Simulation summary

[r2SCAN+rVV10] bare (110) face of tungsten, reaction [C2H3O2]* + HfCl4 → Cl* + [C2H3O2]HfCl3* at a full inhibitor layer of acetic acid (bound by AcOH → C2H3O2* + ½ H2; 7.4 per nm²), less one molecule per cell,, 1.48 nm² cell: Bader charge of the reacting W atom at the transition state = 0.08 e, Bader charge of the reacting O atom at the transition state = -1.27 e, Bader charge of the reacting Hf atom at the transition state = 2.56 e, Bader charge of the reacting Cl atom at the transition state = -0.67 e